boron nitride (F4̄3m), N vacancy, M_tot = 1 μ_B at q = +2, M_tot = 0 μ_B at q = +1 by HISS + one-dimensional multiphonon theory with HSE06 coupling (remark: other routes probably dominate; such values missed their lab check badly, and real capture can be far faster) → direct multiphonon hole capture cross-section at room temperature, charge state +1 3.8e-22 cm²